DFT results

optB88-vdW//rev-vdW-DF2 gives the reaction Al(CH3)3* → Al(CH3)2* + CH3* on Al-terminated γ-TiAl(110) precovered with 8.8 Cl per nm² (1.37 nm² cell) (remark: the same calculation in rev-vdW-DF2 missed its lab check on clean surfaces' barriers; the surface itself rearranges; the layer rearranges into a lower form than its reference; the layer has a lower arrangement that the search missed; counts from the reactant's rearranged layer; the search may have missed a lower arrangement of the layer; may include a further rebuilding of the surface; the layer is metastable) an E_a,rev (from separately adsorbed products) of 1.07 eV. DFT (PBEsol) gives a random distribution of Sb on the Si sublattice of cobalt disilicide (CoSi2) (space group Fm-3m) (12.1 per 100 lattice sites, or 18% of the Si sites) a typical nearest-neighbor distance d(Sb–Sb) of 2.95 Å, a typical nearest-neighbor distance from Sb to Co of 2.42 Å, a typical nearest-neighbor distance from Sb to Si of 2.76 Å, a typical nearest-neighbor distance d(Co–Co) of 3.72 Å, a typical nearest-neighbor distance from Co to Si of 2.27 Å and a typical nearest-neighbor distance d(Si–Si) of 2.61 Å. rev-vdW-DF2 predicts that Ti substituted for one Mo atom 2.3 Å beneath the Mo/Si-terminated tetragonal MoSi2(110) surface (remark: this method missed its lab check on pure metals) has an E_sub (Ti replacing Mo, solid Ti and Mo as references) of 0.18 eV and a segregation energy ΔE_seg referenced to a like site 4.6 Å beneath the surface (negative values favour this site) of -0.07 eV. DFT (PBEsol) gives the band of the Si-H stretch of SiH bonded to three Si (3 modes per cell) at the reacting site before the step Si-H* + CoCp2 → Si-C5H5* + CoH(C5H5) on Si(100)-(2×1):H with one H bonded to each Si of every dimer (1.2 nm² cell) (remark: not checked against measurements; rough, from few k-points) a per-cell infrared absorption intensity summed over x and y in the surface plane of 56 km/mol. r2SCAN+rVV10//rev-vdW-DF2 gives Al(CH3CH(CH2)CH3)2(MeCp) adsorbed on Al-terminated D023-ZrAl3(110) (remark: the same calculation in rev-vdW-DF2 missed its lab check on binding energies) a Gibbs adsorption energy within the harmonic approximation at 200 °C and 10 Pa of 0.17 eV, a Gibbs adsorption energy within the harmonic approximation at 300 °C and 10 Pa of 0.49 eV and a Gibbs adsorption energy within the harmonic approximation at 400 °C and 10 Pa of 0.80 eV. r2SCAN+rVV10 predicts that the etch step (*Ge)SiH2F → *GeF + SiH2(g) (SiH2 leaving) on slab of Ge(111) whose top-layer atoms are each capped with one H (1.25 nm² cell) (remark: other bonds change too) has a zero point correction to the reaction energy (separated products) of -0.18 eV. r2SCAN on HSE06 geometries gives boron on the silicon site next to scandium on the silicon site in 4H-carborundum (space group P63mc) (4H polytype, charge -1, spin 1/2, on the hexagonal site of Si and the quasi-cubic site of Si, about Cs symmetry, nucleus: C with 1 B at 1.82 Å, 3 Si at 1.92 to 1.93 Å and 1 Sc at 2.81 Å, 2.97 Å from the atom with the most spin) a spin density integrated over the atom's Voronoi cell of 0.052 electrons. r2SCAN+rVV10 gives a C atom (in C6H5CoO; bonded to H, 2 C and Co; one of 5 alike) of the adsorbed product of the step CoCp(CO)2 → Co(C5H5)(CO)* + CO* on bare Cu(100) surface (coverage 0.99 per nm²) (remark: the product may have lower forms) an internuclear distance of the carbon-hydrogen bond of 1.08 Å, a shortest C–C bond of 1.42 Å, a d_max(C–C) of 1.43 Å, an internuclear distance of the carbon-cobalt bond of 2.04 Å and a Δz above the uppermost heavy atom of the adsorbate-free surface of 3.9 Å. LAK ΔSCF on r2SCAN geometries predicts that an In atom (with a share of the trapped electrons; neighbours O at 2.21, 2.29, 2.35, 2.39 and 2.44 Å; nearest metal In at 3.02 Å; 3.25 Å from the defect) at an O vacancy holding one H (charge -1; as H on metal; the missing O was bonded to 2 In, 1 Ga and 1 Zn; nearest metals Zn at 1.8 Å, Ga at 2.0 Å, In at 2.2 Å, In at 2.6 Å and In at 3.3 Å) in amorphous mixed oxide of indium, gallium and zinc in the atomic proportions 3:2:1 (remark: not checked against measurements; a learned potential made the glass; it may ionize in a larger cell; metals trap two of the electrons, and in HSE06 such forms are almost never as stable as charge +1; includes a lasting rearrangement of the glass; without the cell's charged background, about 0.2 eV higher per unit of positive charge) has an In 3d core-level binding energy shift relative to the In average in the defect-free film of -0.23 eV. HSE06-D3(BJ)//r2SCAN+rVV10 gives the reaction Al* + 3 F* + CH3CN(g) → Al vacancy + AlF3(CH3CN)(g) at a top Al atom (originally bonded to 3 F and 3 O) on fluorinated α-Al2O3(0001), with 10.2 F per nm² (in a rebuilt form of the surface, 1.37 nm² cell) (remark: not checked against measurements; the surface has many rebuilt forms, and lower ones may exist) an overall reaction energy per atom removed of 3.13 eV. HSE06 on r2SCAN geometries predicts that a Zn atom (with a share of the trapped electrons; neighbours O at 1.97, 2.04 and 2.13 Å; nearest metal In at 2.57 Å; 2.4 Å from the defect) at interstitial H (charge -1; as a hydroxyl; nearest metals Zn at 2.4 Å, Zn at 2.4 Å, Zn at 2.4 Å, Ga at 2.6 Å and In at 2.7 Å) in amorphous In-Ga-Zn oxide (In:Ga:Zn = 1:3:2) (remark: such values missed their lab check; a learned potential made the glass; metals trap two of the electrons, and in HSE06 such forms are almost never as stable as charge +1; includes a lasting rearrangement of the glass) has a ⁶⁷Zn quadrupolar coupling constant C_Q of 16.4 MHz and an electric field gradient asymmetry parameter of 0.89. RPBE//rev-vdW-DF2 predicts that the dissociation of adsorbed HCOOH into adsorbed CHOH and O on F-precovered Ru(0001) (11.8 F atoms per nm²) (1.02 nm² cell) (remark: not checked against measurements) has a reaction energy with each species adsorbed separately of 1.82 eV.